Simulation summary

r2SCAN gives the Bi3Sb2Te2 (100) surface (space group C2/m, monoclinic) (14.4 Å film) a density of states N(E) averaged over approximately EF ± 0.2 eV of 0.299 states/eV per atom. r2SCAN+rVV10 predicts that a 2D form of PbCdBr2I2 (space group C2/m, monoclinic) (1 layer) has a valence band maximum below the vacuum level of 6.72 eV. HSE06 gives a Ga-for-Zn substitution (next to 6 Ag and 4 Zn) in SrAg7Zn5 (space group C2, monoclinic) (1 in 10) a density of states N(E) averaged over approximately EF ± 0.4 eV of 0.286 states/eV per atom. PBEsol gives an Ag-for-In substitution in rock-salt InP (12.5% Ag) a density of states N(E) averaged over approximately EF ± 0.4 eV of 0.472 states/eV per atom. TASK predicts that the TiSiO4 (001) surface (space group P-421m, tetragonal) (5.7 Å film) has a valence band maximum below the vacuum level of 7.88 eV. WC predicts that the MgScS2 (11-20) surface (space group R-3m, rhombohedral) (5.4 Å film) has a density of states N(E) averaged over approximately EF ± 0.2 eV of 0.629 states/eV per atom. PBEsol predicts that the YPt2GaSi (100) surface (space group P4/nmm, tetragonal) (4.1 Å film) has an E_vac − EF of 3.98 eV. r2SCAN predicts that a neutral Ca vacancy (site 2 of 2) in CaSb (space group P-62m) (36-atom cell, Sb-rich) (remark: doubtful) has a formation energy E_f of 1.68 eV. PET-OMat-S (machine-learned potential) gives Co4Ni8Cu (space group C2/m, monoclinic) a GH of 91.33 GPa, an isotropic Young's modulus in the Voigt–Reuss–Hill (VRH) scheme of 235.9 GPa, a Poisson's ratio (Voigt–Reuss–Hill average) of 0.291, an aggregate compressional wave velocity VP of 5.854 km/s, a transverse elastic wave velocity in the polycrystal of 3.176 km/s and a θD from elastic constants of 476.6 K. LDA predicts that a Bi-for-Te substitution in Pb2SnSe2Te (space group P-3m1, trigonal) (1 in 4) (remark: doubtful: it includes the strain energy of another functional's geometry) has a substitution energy E_sub of 1.23 eV. r2SCAN predicts that an In-for-Hg substitution (site 8 of 8) in Cd2Hg8S5Se5 (space group Cm, monoclinic) (1 in 16) has a unit-cell edge length a of 30.54 Å, a lattice parameter b of 4.288 Å, a cell length c of 8.581 Å, an average of the 4 shortest interatomic distances from the doping site of 2.563 Å and a change in cell volume per atom of 0.709 %. PET-OMAD-S (machine-learned potential) gives TiCu4 (space group Pnma, orthorhombic) an average volume per atom of 12.2 Å^3/atom. r2SCAN+rVV10 gives a neutral Rb vacancy in Rb2Cd2OSe2 (space group C2/m) (28-atom cell) a theoretical width of the largest electronic gap close to EF of 1.944 eV and a theoretical HOMO-LUMO energy gap ΔEHL of 0.000 eV. PBEsol gives Sn substituting for Ga (8-fold site) in La2Pt4PdGa3 (space group C222) (1 in 9) a substitution energy E_sub of -0.12 eV. PET-OMAD-S (machine-learned potential) gives Na2CdBrCl3 (space group Amm2) an average volume per atom of 25.6 Å^3/atom. rMS-RPBEl gives a neutral C interstitial defect in Sc14HfTi (space group Amm2, orthorhombic) (32-atom cell) a density of states N(E) averaged over approximately EF ± 0.4 eV of 1.520 states/eV per atom. r2SCAN gives YNpSb2 (space group P4/mmm) an average volume per atom of 30.9 Å^3/atom. HSEsol predicts that a (100)-oriented film of NbNi8 (about 11 Å thick ({110} on the underlying cubic axes)) has a density of states N(E) averaged over approximately EF ± 0.2 eV of 0.239 states/eV per atom, a spin polarization around the Fermi energy of 17.41 % and a maximum spin magnetic moment on a single atom of 0.938 Bohr magnetons. r2SCAN+SOC predicts that Cu substituting for Si in Ni6SiSb (space group P4/mmm) (1 in 4) has a density of states N(E) averaged over approximately EF ± 0.4 eV of 0.738 states/eV per atom. r2SCAN predicts that a Fe-for-W substitution (next to 4 V and 4 W) in NbVW2 (space group F-43m, cubic) (25% Fe) has a unit-cell edge length a of 6.213 Å, an average of the 8 shortest interatomic distances from the doping site of 2.674 Å and a change in cell volume per atom of -4.444 %. HSE06 gives a (010)-oriented film of SrAu2AgGe (about 9 Å thick ({100} on the underlying tetragonal axes), with Si for the outermost Ge) an E_vac − EF of 3.52 eV. r2SCAN+SOC predicts that the neutral C vacancy (next to 1 Hf and 5 Ta) in HfTa3C4 (space group I4/mmm, tetragonal) (32-atom cell) has a density of states N(E) averaged over approximately EF ± 0.4 eV of 0.294 states/eV per atom. MACE-MPA-0 (machine-learned potential) predicts that a neutral H interstitial defect in PdCu2 (space group I4/mmm, tetragonal) (27-atom cell, Pd-rich) has a formation energy E_f of 0.11 eV. HSE06 gives a Nb-for-Si substitution in ThSi2-type YSi2 (1 in 20) a density of states N(E) averaged over approximately EF ± 0.4 eV of 0.380 states/eV per atom. PBEsol gives a P-for-S substitution in Zr5Pb3S (space group P63/mcm, hexagonal) (1 in 4) a density of states N(E) averaged over approximately EF ± 0.4 eV of 0.545 states/eV per atom. HSE06 predicts that HgZn3STe3 (space group Amm2) has a theoretical electronic band gap of 0.97 eV. HISS gives the neutral Cu vacancy in ZrNi4Cu (space group F-43m, cubic) (24-atom cell) a density of states N(E) averaged over approximately EF ± 0.4 eV of 0.437 states/eV per atom. LDA predicts that an O-for-N substitution in Ca2N (space group R-3m, rhombohedral) (1 in 16) has a substitution energy E_sub of -3.48 eV. PBEsol gives the L21 VCo2Ga (110) surface (8.0 Å film) a density of states N(E) averaged over approximately EF ± 0.2 eV of 0.829 states/eV per atom, a spin polarization around the Fermi energy of 28.44 % and a maximum spin magnetic moment on a single atom of 0.474 Bohr magnetons. HSE06 predicts that the Fe2Al (100) surface (space group I4/mmm, tetragonal) (5.7 Å film) has an E_vac − EF of 3.60 eV. LDA (VWN) predicts that the MoPt4 (110) surface (space group I4/mmm, tetragonal) (7.7 Å film) has a density of states N(E) averaged over approximately EF ± 0.2 eV of 1.148 states/eV per atom. BLYP gives V6Pd3NiAg2 (space group C2/m, monoclinic) a theoretical electronic band gap of 0.00 eV.